Calculated properties

compound, space group, method, clamped-ion permittivity ε_∞ computed with the r2SCAN functional, expt.
Sr3ZnON2, P4/mmm, r²SCAN, 4.98, -
GeAsSe, Pnna, r²SCAN, 8.71, -
Y6UO12, R-3, r²SCAN, 4.15, -
CdInSbTe, Pmn2_1, r²SCAN, 10.60, -
Cu2ZnSiSe4, Pmn21, r²SCAN, 8.00, -
discandium trisulfide (Sc2S3), Fddd, r²SCAN, 7.08, -
aluminium arsenide (AlAs), -, r²SCAN, 8.20, "electronic permittivity 8.16 (sphalerite, extrapolated to high frequency)"
ordered Mg0.4Zn0.6Te, C2, r²SCAN, 6.51, -
KDySe4, P4/nbm, r²SCAN, 6.70, -
GaO, Imm2, r²SCAN, 4.10, -
lanthanum monosilicate (La2SiO5), P2_1/c, r²SCAN, 3.63, -
In5As3Se3, Pmm2, r²SCAN, 9.13, -
tribarium silicate (Ba3SiO5), I4/mcm, r²SCAN, 3.55, -
delafossite CuRhO2, -, r²SCAN, 9.69, -
ordered In0.5Ga0.5AlO3, C2/c, r²SCAN, 3.36, -
InSn2I5, I4/mcm, r²SCAN, 7.91, -
Zn3Ti2O7, Cmc2_1, r²SCAN, 5.74, -
CuIn3P2S2, P-4m2, r²SCAN, 9.91, -
scheelite-type SrMoO4, I41/a, r²SCAN, 3.46, -
ZnPtF6, R-3, r²SCAN, 3.02, -
bismuth vanadium tetraoxide (BiVO4), Pnna, r²SCAN, 6.34, -
Cu2CdSiSe4, I-42m, r²SCAN, 8.51, -
Ca3Ga3TaSi2O14, P321, r²SCAN, 3.28, -
MgGa2SiN4, Pmn2_1, r²SCAN, 4.70, -